Simulation summary

| Formula | Symmetry | System | Method | ²⁷Al nuclear quadrupole coupling constant (NQCC) [MHz] | η | Local spin population from Voronoi analysis [electrons] | Atomic s spin population ρs (PAW sphere) [electrons] | Spin-up minus spin-down p occupation in the atom's PAW sphere [electrons] | Atomic d spin population ρd (PAW sphere) [electrons] |
|---|---|---|---|---|---|---|---|---|---|
| wurtzite AlN | P63mc | Ga on Al's site next to a vacancy of Al, charge -1, spin 1, about C1 symmetry, nucleus: Al with 4 N at 1.87 to 1.90 Å, 1.87 Å from the atom with the most spin | HSE06 | 3.82 | 0.73 | 0.000 | -0.003 | -0.005 | 0.004 |